compound & space group & system & functional & electron band mass [m0] \\
\hline
BiNbLi$_2$O$_6$ & R3 & [0001] axis strained uniaxially by +1% & LDA & 0.60 \\